Formula  System  Method  Remark  Result
hydrogenated amorphous silicon carbon nitride (SiCN:H) with 39 at.% H (model composition Si36N22C28H54)  one HCl molecule  r2SCAN on r2SCAN+rVV10 geometries  not checked against measurements; the glass is a bond-switching model; for the intact gas, which may also react with the glass; in some cells what the saddle joins is unconfirmed, or the top is approximate, as no saddle converged, or the gas reacts beyond the saddle, or one of the path's saddles is unconfirmed, so the barrier may be too low  gas permeation barrier, taken as the maximum insertion energy along the easiest path through the glass with respect to the free gas (median of 5 supercells) 0.91 eV; diffusion energy barrier ΔE_diff (top of the easiest pathway through the glass, with the lowest-energy site as zero), median value for 5 cells 1.06 eV
isolated neutral B–Zn diatomic system  lowest-energy state found, with respect to the isolated atoms  scalar-relativistic r2SCAN  not checked against measurements  pair potential V(r) at r = 1.4 Å 3.769 eV; pair potential V(r) at r = 1.5 Å 2.092 eV; pair potential V(r) at r = 1.6 Å 1.065 eV; pair potential V(r) at r = 1.8 Å -0.195 eV; pair potential V(r) at r = 2 Å -0.648 eV